formula; case; method; remark; potential energy U, with U = 0 for the slab at rest and the projectile infinitely far away [eV]
Si(100)-(2×1), with one H on each dimer atom; one impact of a neutral 15 eV Ar atom, incident along the normal, on a line that passes 1.92 Å from Si 1.2 Å below the top and 0.14 Å from Si 2.5 Å below the top, slab at 0 K, at the moment of the greatest force on the projectile; RPBE on r2SCAN geometries; "not checked against measurements; one trajectory, not a mean"; 9.65
bare (100) face of W; one impact of a neutral 25 eV He atom, incident along the normal, on a line that passes 1.81 Å from W at the top and 1.89 Å from W at the top, slab at 0 K, at the moment of the greatest force on the projectile; PBEsol on r2SCAN geometries; "not checked against measurements; one trajectory, not a mean"; 22.96